{"formula": "vacant triply coordinated oxygen site next to one Ti and one Sr atom in HfO2 with Δμ(O) set to −2 eV", "xc": "r²SCAN (Freysoldt)", "remark": "Fermi level 2 eV below the conduction edge", "E^f [eV]": 2.03}